First-principles data

Formula & Symmetry & System & Functional & Remark & Result \\
\hline
As-site-doped BAs (F-43m) with 5.7×10²⁰ Ge atoms per cm³ (1.56% of that sublattice) & - & periodic dopants in the neutral charge state, lattice vectors of the r2SCAN-relaxed undoped host, spin-orbit effects omitted & LAK on r²SCAN geometries & the same calculation in HSE06 missed its lab check & calculated change in the band gap on doping (between the host-like band edges) -0.056 eV \\
H_i near the Al$_{2}$O$_{3}$/GaAs(001) interface with As termination & - & 4.4 Å into the amorphous Al2O3 from interface 1, the upper As-terminated (001) face of GaAs against Al2O3, bonded to 1 O at charge +1, bonded to 1 Al at charge -1 & HSE06 & one site in one model; shallow levels aren't counted; its depth differs with its charge & stable charge with the Fermi level at the VBM of GaAs 1 e; stable charge with the Fermi level at the CBM of GaAs -1 e \\
a-InGaZnO (In:Ga:Zn = 1:3:6) & - & Ga atom (neighbours O at 1.79, 1.84, 1.84 and 1.89 Å; nearest metal Ga at 3.00 Å; 3.64 Å from the defect) at an O vacancy (charge +2; the missing O was bonded to 1 Ga and 3 Zn; nearest metals Zn at 1.7 Å, Ga at 2.3 Å, Ga at 2.6 Å, Zn at 2.8 Å and Zn at 2.8 Å) & LAK on r²SCAN geometries & such values missed their lab check; a learned potential made the glass; includes a lasting rearrangement of the glass & quadrupole coupling C_Q of ⁷¹Ga 15.9 MHz; field-gradient asymmetry η 0.21 \\
amorphous SiO$_{2}$ with 1.4 free OH groups per nm² & - & one impact of a neutral 5 eV O atom, at normal incidence, lateral offsets 0.34 Å from O (0.6 Å down from the top) and 1.46 Å from Si (1.2 Å down from the top), surface at 0 K, at F$_{max}$ on the projectile & r²SCAN+rVV10 on r²SCAN geometries & not checked against measurements; one trajectory, not a mean; a learned potential made the glass & potential energy (relative to the slab at rest and the projectile far away) 1.77 eV \\
reaction Hf(N(CH3)2)3(Cp)* → Hf(cyclo[CCHCHCHCH])(N(CH3)2)3* + H* on Si-terminated HfSi(210) (axes b < c < a) & - & - & RPBE//rev-vdW-DF2 & the reactant is unbound in this method, so this means little & activation barrier from the adsorbed reactant 1.14 eV \\
bare (10$\bar{1}$0) β-Si$_{3}$N$_{4}$ & - & surface N atom (bonded to 3 Si; 2.0 Å below the adsorbate-free surface's top heavy atom; one of 2 alike) beside reacted AlMe3 (split into CH3Al (on N) and 2 × CH3 (on Si)), adsorbate coverage of 0.76 per nm² & r²SCAN on r²SCAN+rVV10 geometries & other products may be lower & Bader charge of N (ground state) -2.32 e; Bader charge of N (with the core hole, counting its charge) -1.74 e \\
diamond-cubic Ge & Fd-3m & Al on Ge's site next to N on Ge's site, net spin 1 μB at charge -1 and 0 μB at charge -2 & r2SCAN & one charge is never the lowest (negative U); such energies were too low in their lab check & vertical photoionization energy (electron release from charge -2) 0.34 eV; vertical emission energy if radiative (hole capture at charge -2) 0.11 eV \\
Al7BN8 & Cm & Pd on Al's site, an ordered alloy, on the 4b site with 4 N neighbours at a mean 1.90 Å & G₀W₀@r²SCAN + r²SCAN relaxation energies & less sure for a partly filled d or f shell; a charge may not be stable; the host's gap may be too narrow; not converged with the cell's size; not checked against measurements & transition level above valence band (+3/+2) 1.07 eV; transition level above valence band (+2/+1) 1.31 eV; transition level above valence band (+1/0) 1.53 eV \\
Ir in place of one Al atom 2.2 Å below the Al/Ir-terminated IrAl(110) surface & - & - & r²SCAN+rVV10 on rescaled rev-vdW-DF2 geometries & the same calculation in rev-vdW-DF2 missed its lab check on pure metals & substitution energy (Ir taken from solid Ir, Al returned to solid Al) 3.83 eV; segregation energy (from the like site 4.4 Å deep, negative if this site is favored) -0.58 eV \\
ordered In$_{0.25}$Al$_{0.75}$As & P$\bar{4}$3m, cubic & Bi$_\text{As}$, ordered compound, μ$_{i}$ set to the pure elements & rev-vdW-DF2 with HSE06 band edges & not checked against measurements & formation energy with Fermi level in mid gap 1.48 eV; most stable charge with Fermi level in mid gap 0.00 e \\
amorphous In-Ga oxide (In:Ga = 1:2) & - & Ga atom (bonded to 4 O at 1.86 to 1.94 Å), defect-free, quenched sample 6 & r2SCAN & such values missed their lab check; a learned potential made the glass & quadrupole coupling C_Q of ⁷¹Ga 15.4 MHz; field-gradient asymmetry η 0.75 \\
amorphous InGaZnO$_{4}$ with 6.9 OH/nm² & - & band of the bend of OH bonded to Ga and In (the lower in wavenumber of 2 such; one mode per cell) at the reacting site after the step O-H* + SiH3(NiPr2) → O-SiH3* + HNiPr2, 1.2 nm² surface cell & rev-vdW-DF2 & not checked against measurements; one small patch, and a learned potential made the glass; the product may have lower forms; less sure, as it couples to atoms that were held & infrared intensity (per cell, field normal to the surface) 7.2 km/mol \\
Ti2AlC & P63/mmc & Zn migration by the interstitial mechanism & r2SCAN & not checked against measurements & migration barrier (within the (001) plane) 0.36 eV; upper bound on the migration barrier (in all three dimensions) 7.11 eV; solution energy at the highest saddle (against bulk Zn) 0.80 eV \\
bare Ir(111) & - & band of the skeletal bend at CH bonded to two C and Pt (mixed with the skeletal bend at C bonded to three C; the lower in wavenumber of 2 such; 2 modes per cell) at the reacting site after the step Pt(MeCp)Me3 → Pt(MeCp)Me2* + Me*, 1.0 nm² cell & rev-vdW-DF2 & not checked against measurements; other bonds also changed, which the equation doesn't show; the product may have lower forms & infrared intensity (per cell, field normal to the surface) 1.3 km/mol \\
amorphous-phase Ga$_{2}$O$_{3}$ & - & O atom (bonded to 3 Ga at 1.82 to 2.00 Å) (the 2nd highest in coupling of 3 such), pristine structure from quench run 8 & r2SCAN & such values missed their lab check; a learned potential made the glass & quadrupole coupling C_Q of ¹⁷O 4.81 MHz; field-gradient asymmetry η 0.52 \\
O vacancy with added S near the amorphous La$_{2}$O$_{3}$/amorphous SiO$_{2}$ interface & - & z = 0.5 Å into amorphous La$_{2}$O$_{3}$, with z = 0 at interface 1 & TASK & one site in one model; shallow levels aren't counted; includes a wider rearrangement of the stack; its depth differs with its charge & stable charge with the Fermi level at the VBM of amorphous La2O3 2 e; stable charge with the Fermi level at the CBM of amorphous La2O3 -2 e \\
clean GaN(11$\bar{2}$0) surface & - & reaction Si2H6(g) → SiH3* + SiH3* (dissociative adsorption; SiH3 goes to the N atom and SiH3 to the Ga atom) at two bonded surface atoms (bare Ga and bare N), cell area 1.14 nm² & r²SCAN+rVV10 & - & zero-point correction to the reaction energy (from the separated reactants to the product) 0.06 eV \\
a-InGaZnO (In:Ga:Zn = 2:1:3) & - & In atom (bonded to 5 O; 3.57 Å from the defect) at an O vacancy with one H 2.2 Å away (charge -1; as H on metal; the missing O was bonded to 1 Ga and 2 Zn; the metals nearest to the vacant site are In at 1.6 Å, In at 1.8 Å, Ga at 2.5 Å, Zn at 2.6 Å and Zn at 3.2 Å) & r2SCAN & such values missed their lab check, which had only other elements; a learned potential made the glass; the structure isn't a minimum in HSE06; metals trap two of the electrons, and in HSE06 such forms are almost never as stable as charge +1; includes a lasting rearrangement of the glass & quadrupole coupling C_Q of ¹¹⁵In -263 MHz; field-gradient asymmetry η 0.85 \\
4H-SiC & P63mc & Cl on C's site next to Mg on Si's site, 4H polytype, charge 0, spin 1/2, on the hexagonal site of C and the quasi-cubic site of Si, about C1 symmetry, nucleus: C with 4 Si at 1.88 to 1.90 Å, 4.39 Å from the atom with the most spin & DD-PBE0 on HSE06 geometries & - & isotropic ¹³C hyperfine coupling a 23.9 MHz; axial ¹³C hyperfine coupling b (A∥ = a + 2b) 1.50 MHz; net spin on the atom (in its Voronoi cell) 0.016 electrons \\
Si(OEt)4 adsorbed on hydroxylated monoclinic HfO2(001), with 7.6 bridging OH per nm² & - & intact molecule, surface coverage 0.95 nm^-2 & r²SCAN+rVV10 & - & shortest bond from adsorbate O to surface Hf 2.21 Å; shortest bond from adsorbate Si to surface O 1.74 Å; shortest hydrogen bond (O-H···O, from the surface's H to the acceptor) 1.66 Å; largest change in Si-O bond length on adsorption 0.185 Å; largest change in C-O bond length on adsorption -0.017 Å \\
Sb-site-doped InSb (F-43m) with 9.0×10²⁰ O atoms per cm³ (6.25% of that sublattice) & - & neutral dopants in a periodic supercell, undoped r2SCAN+rVV10 lattice parameters & r2SCAN & not checked against measurements & mean linear lattice strain if the cell were freed -1.257 %; linear lattice strain per dopant density -13.94 Å³; calculated change in the band gap from the dopants' lattice strain alone 0.230 eV \\
hexagonal La2O3 & P-3m1 & vanadium (V, which isn't a vacancy) on La's site, charge 0, spin 1, about C3v symmetry, nucleus: V with 4 O at 1.91 to 1.97 Å, part of the defect and with the most spin & PBEsol on HSE06 geometries & transition-metal guests' couplings missed their lab check; the orbital term is left out, and may be large & isotropic ⁵¹V hyperfine coupling a -107 MHz; axial ⁵¹V hyperfine coupling b (A∥ = a + 2b) 45.4 MHz \\
reaction MoCp2Cl2(g) + 2 AlH3(N(CH3)3)(g) → Mo(s) + 2 AlCl(g) + 2 N(CH3)3(g) + 5/2 CH2CHCCH(g) + 3 H2(g) & - & - & rev-vdW-DF2 & this method missed its lab check, putting depositions too far uphill & electronic reaction energy 7.27 eV; reaction free energy with each gas at 1 bar (200 °C) 1.81 eV; reaction free energy with each gas at 1 bar (300 °C) 0.77 eV; reaction free energy with each gas at 1 bar (400 °C) -0.27 eV \\
a (110) superlattice of perovskite SrZrO3 and BaZrO3 & - & 1 and 1 cation planes in turn, stress-free, space group P42/nmc & HSE06 on r²SCAN+rVV10 geometries & not checked against measurements & calculated band gap 4.97 eV \\